DFT results

- TiC/1.8 nm HfO2/0.4 nm SiO2 (cap plane: 1 Al, O plane: 2 N, contact plane: 4 Al): drift-diffusion with the PBEsol barrier (HSE06 oxide band edges) threshold voltage 0.328 V, areal carrier density in the channel 7.53 10¹²/cm²
- TiN/2.75 nm HfO2/0.4 nm SiO2 (cap plane: 1 Sc + 1 Y, O-plane vacancies: 3, contact-plane vacancies: 4): r2SCAN threshold voltage 0.540 V, log₁₀ Jg -7.93 A/cm², areal carrier density in the channel 2.45 10¹²/cm², effective work function (EWF) 4.74 eV
- HfN on 1.8 nm HfO2 and 0.7 nm SiO2, cap plane with 1 Zr, oxygen plane with 3 vacant, contact plane with 4 vacant, second plane with 1 vacant: LDA threshold voltage 0.194 V, effective work function (EWF) 4.40 eV, work of separation (WoS) 6.54 J m-2